transition-state theory on PBE0-D3(BJ) run on the gas-phase reaction W(OiPr)6 + H2O → W(OH)(OiPr)5 + iPrOH (remark: not checked against measurements; the barrier from the reactants' complex may be much higher) finished: log10 of the rate per molecule in s⁻¹ under 100 Pa of the co-reactant (200 °C) = -8.4, log10 of the rate per molecule in s⁻¹ under 100 Pa of the co-reactant (300 °C) = -6.6, log10 of the rate per molecule in s⁻¹ under 100 Pa of the co-reactant (400 °C) = -5.3
transition-state theory on ωB97M(2)//PBE0-D3(BJ) run on gas-phase reaction ZnH2 + H2O → ZnH(OH) + H2 (remark: not checked against measurements; the barrier from the reactants' complex may be much higher) finished: log10 of the rate per molecule in s⁻¹ under 100 Pa of the co-reactant (200 °C) = -3.7, log10 of the rate per molecule in s⁻¹ under 100 Pa of the co-reactant (300 °C) = -2.3, log10 of the rate per molecule in s⁻¹ under 100 Pa of the co-reactant (400 °C) = -1.3
transition-state theory on ωB97M-V//PBE0-D3(BJ) run on gas-phase reaction Hf(MeCp)2Me(OMe) + NH3 → Hf(MeCp)Me(NH2)(OMe) + MeCpH (remark: not checked against measurements; the barrier from the reactants' complex may be much higher) finished: log10 of the rate per molecule in s⁻¹ under 100 Pa of the co-reactant (200 °C) = -12.8, log10 of the rate per molecule in s⁻¹ under 100 Pa of the co-reactant (300 °C) = -10.2, log10 of the rate per molecule in s⁻¹ under 100 Pa of the co-reactant (400 °C) = -8.3
transition-state theory on ωB97M(2)//PBE0-D3(BJ) run on gas-phase reaction Ge(NMe2)4 + H2S → Ge(NMe2)3(SH) + HNMe2 (remark: not checked against measurements; the barrier from the reactants' complex may be much higher) finished: log10 of the rate per molecule in s⁻¹ under 100 Pa of the co-reactant (200 °C) = -5.4, log10 of the rate per molecule in s⁻¹ under 100 Pa of the co-reactant (300 °C) = -4.1, log10 of the rate per molecule in s⁻¹ under 100 Pa of the co-reactant (400 °C) = -3.1
transition-state theory on r2SCAN-D4//PBE0-D3(BJ) run on the gas-phase reaction Li(iPr-amd) + H2O → Li(OH) + HiPr-amd, iPr-amd: N,N'-diisopropylacetamidinato (remark: not checked against measurements; the saddle lies below the separated products; the reactants first form a complex; the barrier from the reactants' complex may be much higher) finished: log10 of the rate per molecule in s⁻¹ under 100 Pa of the co-reactant (200 °C) = 3.5, log10 of the rate per molecule in s⁻¹ under 100 Pa of the co-reactant (300 °C) = 4.2, log10 of the rate per molecule in s⁻¹ under 100 Pa of the co-reactant (400 °C) = 4.6
transition-state theory on r2SCAN-D4//PBE0-D3(BJ) run on gas-phase reaction Ta(OMe)5 + H2O → Ta(OH)(OMe)4 + MeOH (remark: not checked against measurements; the saddle lies below the separated products; the reactants first form a complex; the barrier from the reactants' complex may be much higher) finished: log10 of the rate per molecule in s⁻¹ under 100 Pa of the co-reactant (200 °C) = 4.5, log10 of the rate per molecule in s⁻¹ under 100 Pa of the co-reactant (300 °C) = 4.0, log10 of the rate per molecule in s⁻¹ under 100 Pa of the co-reactant (400 °C) = 3.7
transition-state theory on CCSD(T)//PBE0-D3(BJ) run on gas-phase reaction AlI3 + H2S → AlI2(SH) + HI (remark: not checked against measurements; the saddle lies below the separated products; the barrier from the reactants' complex may be much higher) finished: log10 of the rate per molecule in s⁻¹ under 100 Pa of the co-reactant (200 °C) = 0.6, log10 of the rate per molecule in s⁻¹ under 100 Pa of the co-reactant (300 °C) = 1.0, log10 of the rate per molecule in s⁻¹ under 100 Pa of the co-reactant (400 °C) = 1.4
transition-state theory on CCSD(T)//PBE0-D3(BJ) run on gas-phase reaction AlI3 + HF → AlFI2 + HI (remark: not checked against measurements; the reactants first form a complex; the barrier from the reactants' complex may be much higher) finished: log10 of the rate per molecule in s⁻¹ under 100 Pa of the co-reactant (200 °C) = 5.6, log10 of the rate per molecule in s⁻¹ under 100 Pa of the co-reactant (300 °C) = 5.1, log10 of the rate per molecule in s⁻¹ under 100 Pa of the co-reactant (400 °C) = 4.9